Task: estimate the r2SCAN result for Y at the Σ5 (310)[001] symmetric tilt grain boundary in bcc Mo (substituting on the most compressed Mo site, one solute atom per 0.78 nm²) (remark: this method missed its lab check).
Answer: segregation energy from a substitutional site in bulk Mo (negative if bound) 0.03 eV

Q: What does DD-PBE0 on HSE06 geometries give for P on Si's site next to a vacancy of Si in 3C-SiC (F-43m) (3C polytype, charge -1, spin 1, about Cs symmetry, nucleus: Si with 4 C at 1.83 to 1.91 Å, 1.83 Å from the atom with the most spin, mean of 2 alike)?
A: The net spin on the atom (in its Voronoi cell) is 0.010 electrons.